Simulation summary

[HSE06 hybrid DFT] Ba6SrHf(BO3)6 [R-3, No. 148]: theoretical energy band gap = 6.19 eV
[HSE06 hybrid DFT] K2Li2SnTe4 [Ibam, No. 72]: theoretical energy band gap = 1.74 eV